Simulation summary

crystal & system & theory & remark & result \\
\hline
hydroxylated (0001) surface of hexagonal La$_2$O$_3$ with 10.0 OH groups per nm² & reaction O-H* + Hf(NMe2)4 → O-Hf(NMe2)3* + HNMe2 (Hf(NMe2)4 = tetrakis(dimethylamido)hafnium), 1.20 nm² cell & HSE06-D3(BJ)//r²SCAN+rVV10 & r2SCAN+rVV10 missed its lab check on barriers; a lower path may exist; other bonds change too; the slab has a lower form; the surface has many forms, and lower ones may exist & transition-state level, with the zero of energy at the separated reactants -1.92 eV \\
amorphous Al2O3 with 7.2 OH per nm² & reaction O-[C8H11O2Si]* + MoCl5 → O-MoCl4* + [C8H11O2Si]Cl at a full inhibitor layer of trimethoxy(phenyl)silane (bound by SiPh(OMe)3 + H* → SiC8H11O2* + CH4O; 1.8 per nm²), less one molecule per cell,, 1.11 nm² cell & r²SCAN+rVV10 & not checked against measurements; an unconfirmed saddle; one patch of a glass that a learned potential made; the slab has a lower form & transition-state level, with the zero of energy at the separated reactants -0.45 eV; E$_{TS}$ − E$_{IS}$, with the adsorbed state as initial state (IS) 1.23 eV \\